Calculated properties

rearranged form of bare β-Si3N4(0001), after replacing 2 N by 3 O at 5.3 places per nm², 1.50 nm² cell by RPBE//r2SCAN+rVV10 (remark: a rebuilt layer, which a real surface needn't reach; the slab may be too thin) => change in the vacuum level from the unmodified surface, with potentials aligned deep in the slab 1.13 eV
α-cristobalite SiO$_2$(101) hydroxylated with 4.9 single silanols per nm², with Cl in place of 1.2 OH per nm², 1.63 nm² cell by r2SCAN+rVV10 => change in the vacuum level from the unmodified surface, with potentials aligned deep in the slab 0.14 eV